Computed values

the strontium nickel copper arsenide Sr₂NiCuAs₂ in #187 was studied in PBEsol, where its volume equals 21.3 Å³/atom.